First-principles data

Ge2MoO6 [P42/mnm]; r²SCAN+U; density: 6.19 g/cm3
orthorhombic Fe3Ag2O2F7 [Ima2, orthorhombic]; r²SCAN+U; density: 5.10 g/cm3; signed distance to the hull of all other phases (positive above): 62 meV per atom
monoclinic Gd2Ge2WSiO12 [C2, monoclinic]; PBE+U; density: 6.63 g/cm3
tetragonal CrLaAs2 [P4/nmm, tetragonal]; GGA-PBE; density: 6.56 g/cm3; signed distance to the hull of all other phases (positive above): 86 meV per atom; cohesive energy of the solid: 4.37 eV per atom; density of states at the Fermi level: 0.47 per eV per atom
BaSe [P63/mmc]; r²SCAN+rVV10; density: 4.10 g/cm3; signed distance to the hull of all other phases (positive above): 180 meV per atom; cohesive energy of the solid: 4.68 eV per atom; vs measured: BaSe (B1, Fm-3m): density 5.02 g/cm³; BaSe (Fm-3m): cohesive energy 186 kcal/mol, or 4.03 eV per atom (six-coordinate structure)
orthorhombic CsCuCl3O4 [Cmcm, orthorhombic]; r²SCAN; density: 3.10 g/cm3; signed distance to the hull of all other phases (positive above): 76 meV per atom; cohesive energy of the solid: 2.93 eV per atom
monoclinic SnTl4S3 [Cc, monoclinic]; r²SCAN+rVV10; density: 7.81 g/cm3; signed distance to the hull of all other phases (positive above): 15 meV per atom; cohesive energy of the solid: 3.20 eV per atom; vs measured: SnTl4S3 (P4/ncc): density 7.85 g/cm³ (directly measured density)
orthorhombic TaCu2RbSe4 [Ama2, orthorhombic]; r²SCAN+rVV10; density: 5.66 g/cm3; signed distance to the hull of all other phases (positive above): -14 meV per atom; cohesive energy of the solid: 4.39 eV per atom